Al2Sc [Fd-3m], interstitial Al; LAK + defect scattering theory (remark: not checked against measurements; a host atom left its site as it relaxed); specific residual resistivity (dilute limit) 24.7 μΩ cm per at.%